| formula | symmetry | theory | theoretical band-gap energy [eV] |
|---|---|---|---|
| KSrBiCl6 | P-31c | hybrid DFT (HSE06) | 5.27 |
| CaGeO3 perovskite | Pnma | GW (G0W0@r2SCAN) | 4.53 |
| K2CeNpTe4 | P2/m | r2SCAN+rVV10 | 1.04 |
| Rb2BiNpTe4 | P2/m | hybrid DFT (HSE06) | 1.67 |
| Na2PaSe3 | C2/m | hybrid DFT (HSE06) | 2.31 |
| La5YAg6 | Cmmm | DFT (r2SCAN) | 0.00 |
| KOH | P21/c | GW (G0W0@r2SCAN) | 7.17 |
| BaCu2V2O8 | P-1 | hybrid DFT (HSE06) | 3.64 |
| C22H30N4O6 | P-1 | hybrid DFT (HSE06) | 2.70 |
| RuPd2Pt | P4mm | hybrid DFT (HSE06) | 0.00 |
| Ba2TaS4 | I4/mmm | hybrid DFT (HSE06) | 0.00 |
| Tl2NpI2Br4 | C2/m | r2SCAN+U | 1.63 |